rev-vdW-DF2 gives CH3C(C)O/Mo(321) a d_min(C–Mo), adsorbate C to surface Mo of 2.13 Å, a d_min(O–Mo), adsorbate O to surface Mo of 2.08 Å, a largest C-C bond length inside the adsorbate of 1.49 Å, a d_C–H of the adsorbed species of 1.10 Å and a d_C–O of the adsorbed species of 1.39 Å.

rev-vdW-DF2 predicts that HCN on Mo/N-terminated β-Mo2N(001) has a d_min(C–Mo), adsorbate C to surface Mo of 2.11 Å, a d_min(N–Mo), adsorbate N to surface Mo of 2.05 Å, a d_C–H of the adsorbed species of 1.13 Å and a d_C–N of the adsorbed species of 1.36 Å.